Computed values

crystal, space group, system, method, result
NiIn2Sb3, I4cm, -, r2SCAN+rVV10, density 7.40 g/cm³; energy above competing phases 277 meV/atom; cohesive energy 3.05 eV/atom; states at Fermi level 0.32 per eV per atom
Mo2Cu2O5, "Pmma, #51", -, r2SCAN+rVV10, density 5.81 g/cm³; energy above competing phases 69 meV/atom; cohesive energy 5.42 eV/atom; states at Fermi level 0.21 per eV per atom
LiTcO4, Cmcm, -, HSE06, calculated least direct gap 4.47 eV
Co6Ni3S8, "R3m, #160", -, r2SCAN+rVV10, energy of formation -0.46 eV/atom
AlFe2Mn2B4 (121), "Immm, #71", -, PBEsol, surface energy 2.41 J/m2
Mn2WB2C (111), "Cmmm, #65", -, r²SCAN, surface energy 1.90 J/m2
AlGe3MoN5, "P6_3mc, #186", -, r²SCAN, net moment 0.00 μB/atom
CuCsPoTe2Se, "P2_12_12_1, #19", -, r2SCAN+rVV10, shear modulus 10.2 GPa; Young's modulus 26.1 GPa
Mn2AlSn3Si3, I4/mmm, -, r²SCAN, bulk modulus 83 GPa
Au2SbI, "C2/m, #12", -, r²SCAN, density 8.56 g/cm³; energy above competing phases 62 meV/atom; cohesive energy 2.74 eV/atom; states at Fermi level 0.33 per eV per atom
lead zirconium oxide (PbZrO3), "R3c, #161", -, HSE06, calculated band gap 4.13 eV
Zn2WO5, C2/c, -, r²SCAN, energy of formation -1.95 eV/atom
FeZnO2, "Amm2, #38", -, r2SCAN+U, bulk modulus 144 GPa
Pd6IrMn11, "Pmm2, #25", -, r²SCAN, bulk modulus 124 GPa
ZnMn3Nb3GeSi (10-10), "P-6, #174", -, r²SCAN, surface energy 2.06 J/m2
AgSbTe3, "C2/m, #12", -, "PET-MAD, harmonic, on a structure that the potential relaxed and DFT didn't", "lowest optical phonon at Γ (negative if imaginary) by a learned potential -22 cm⁻¹; highest phonon at Γ without the LO shift by a learned potential 164 cm⁻¹; lowest phonon among the waves that double the cell (negative if imaginary) by a learned potential -23 cm⁻¹; most imaginary phonon (negative, or 0 if there is none) by a learned potential -23 cm⁻¹; top of the phonon spectrum by a learned potential 167 cm⁻¹"
MnCaBa2Se4, "P2_1/m, #11", -, r²SCAN, volume 29.6 Å³/atom
Hf2AuNa3O6, "Cm, #8", no spin, r²SCAN, energy of formation -2.49 eV/atom
Ru3ErO9, "P-3m1, #164", bands: r2scan, r²SCAN, width W of the frontier d bands 2.35 eV; strongest hopping in the frontier d bands 0.486 eV; dimensions in which the strong hoppings join the ions 2; spread of the frontier d orbitals' levels 0.32 eV
Pd3Nd2Sb4, "Pnma, #62", -, r2SCAN+rVV10, energy of formation -0.90 eV/atom
Cu6BiCs4SbF22, "Cm, #8", -, r2SCAN+U, shear modulus 17 GPa; Young's modulus 43 GPa
CuCo4C4, "I4/m, #87", -, r²SCAN, density 6.43 g/cm³; energy above competing phases 592 meV/atom; cohesive energy 5.33 eV/atom; states at Fermi level 0.62 per eV per atom
V6P4O19H3F, "P1, #1", -, r2SCAN+U, energy of formation -2.40 eV/atom
RuV2O5, P-1, -, HSE06, calculated least direct gap 1.19 eV; density 5.88 g/cm³
Rb4SeS3, "Cmmm, #65", -, HSE06, calculated band gap 2.39 eV
VMoS4F, P1, -, r2SCAN+rVV10, energy of formation -1.29 eV/atom
NbNiF8, "P1, #1", -, r2SCAN+U+rVV10, volume 12.8 Å³/atom
WSrBa2O6, "Fm-3m, #225", -, r²SCAN, net moment 0.00 μB/atom
MoFeF6, "Pmn2_1, #31", -, r2SCAN+U, net moment 0.00 μB/atom
YPSe3, "P2_12_12_1, #19", -, r2SCAN+rVV10, volume 24.6 Å³/atom
antimony tritelluride (Sb2Te3), "R-3m, #166", start: HSE06, G0W0@HSE06 with spin-orbit coupling, margin of the class by G0W0 0.06 eV; inversion energy by G0W0 (negative if inverted) -0.06 eV
ScAuO, "P-1, #2", -, r²SCAN, energy of formation -2.32 eV/atom